First-principles data

At the rev-vdW-DF2 level, an adsorbate layer of OH on Ni2Al3(10-11) with Al termination (1.21 nm² cell) (remark: not checked against measurements) shows a mean formation energy per adsorbate (0.8 per nm², against H2O(g) and H2(g)) of -1.84 eV, a mean formation energy per adsorbate (4.1 per nm², against H2O(g) and H2(g)) of -1.71 eV, a mean formation energy per adsorbate (5.8 per nm², against H2O(g) and H2(g)) of -1.68 eV and a mean formation energy per adsorbate (9.9 per nm², against H2O(g) and H2(g)) of -1.65 eV.